Calculated properties

transition-state theory on r2SCAN+rVV10 gives a single Ni adatom on W(100) (remark: this method missed its lab check on barriers; the slab's magnetism may be an artefact; the prefactor is assumed, and may be tenfold off) an atomic exchange rate per path, adatom with surface atom, at 25 °C of 1.1e-14 s⁻¹, an atomic exchange rate per path, adatom with surface atom, at 100 °C of 2.5e-09 s⁻¹, an atomic exchange rate per path, adatom with surface atom, at 250 °C of 0.0030 s⁻¹ and an atomic exchange rate per path, adatom with surface atom, at 400 °C of 7.1 s⁻¹.

DD-RSH-CAM predicts that arsenic at the oxygen position in hafnon (HfSiO4) (remark: a further charge may be stable; this method missed its lab check) has a maximum stable charge state of 5 e and a lowest value of q among the stable charge states of -1 e.

LAK on r2SCAN geometries gives an In atom (bonded to 5 O; to 7 O without the defect; 3.68 Å from the defect) at interstitial H (charge -1; as H on metal; nearest metals Ga at 1.5 Å, In at 2.3 Å, In at 2.5 Å, In at 3.3 Å and Ga at 3.4 Å) in amorphous In-Ga-O with In:Ga = 3:1 (remark: such values missed their lab check, which had only other elements; a learned potential made the glass; usually not the lowest form at this charge; includes a lasting rearrangement of the glass) a ¹¹⁵In nuclear quadrupole coupling constant (C_Q) of -261 MHz.

PBE0-D3(BJ)//ωB97X-D3(BJ) predicts that gaseous IrO(acac)(CO) (acac: acetylacetonate) (remark: the singlet is spin-contaminated, so the true gap may be twice this; strong spin-orbit coupling is left out) has a S–T gap (E_singlet − E_triplet) of 25.7 kJ/mol.

B2GP-PLYP-D3(BJ)//ωB97X-D3(BJ) gives the gas-phase dissociative electron attachment e⁻ + 1,3-C4F6 → CF2CFCCF2⁻ + F (parent molecule: hexafluoro-1,3-butadiene) (remark: not checked against measurements) a minimum energy thermochemically required for the reaction at 0 K of 2.23 eV.

LAK on r2SCAN geometries predicts that a Ga atom (bonded to 4 O; 3.94 Å from the defect) at an O vacancy holding one H (charge +1; as H on metal; the missing O was bonded to 1 In and 3 Zn; nearest metals Zn at 1.8 Å, Zn at 2.0 Å, In at 2.2 Å, Zn at 2.6 Å and Ga at 3.3 Å) in InGaZnO4 in the amorphous state (remark: such values missed their lab check; a learned potential made the glass) has a nuclear quadrupole coupling constant C_Q of ⁷¹Ga of 18.2 MHz.

RPBE on r2SCAN geometries gives lithium at the aluminum position in AlNi in Pm-3m (remark: not checked against measurements) a solution energy of Li relative to bulk Li and bulk Al of 0.92 eV.

rev-vdW-DF2 gives AlBr adsorbed on Al-terminated γ-TiAl(110) (remark: this method missed its lab check) an adsorption energy (negative values indicate binding) of -2.37 eV and a formation energy, ΔE_form, using solid Al, HBr gas and H2 gas as references of -1.99 eV.

DD-PBE0 on HSE06 geometries predicts that an oxygen divacancy in monoclinic ZrO2 in P21/c (charge +1, spin 1/2, on the O site with 4 Zr at a mean 2.21 Å and the O site with 3 Zr at a mean 2.09 Å, about C1 symmetry, nucleus: Zr with 6 O at 2.03 to 2.26 Å, with the most spin) has a spin density integrated over the atom's Voronoi cell of 0.259 electrons.

LAK on r2SCAN geometries gives an O atom (bonded to 3 Ga; 2.40 Å from the defect) (the lower in coupling of 2 such) at an O vacancy holding two H (charge 0; as two H on metals; the missing O was bonded to 4 Ga; nearest metals Ga at 1.8 Å, Ga at 2.1 Å, Ga at 2.2 Å, Ga at 2.3 Å and Ga at 3.2 Å) in Ga2O3 in the amorphous state (remark: such values missed their lab check; a learned potential made the glass) a ¹⁷O quadrupole coupling constant (C_Q) of -4.45 MHz.

HSE06-D3//r2SCAN+rVV10 gives tBuCOOH adsorbed on α-cristobalite SiO2(101) with 4.9 single silanols per nm² (coverage 0.61 per nm², intact) (remark: the same calculation in r2SCAN+rVV10 missed its lab check) an E_ads (negative for stable adsorption) of -1.08 eV.

RPBE//rev-vdW-DF2 predicts that the reaction Al(C2H5)(acac)* → Al(acac)* + C2H5* on Al/Co-terminated CoAl(110) (acac: acetylacetonate) (remark: the program warned about an electronic state) has an Ea from the adsorbed reactant of 0.04 eV.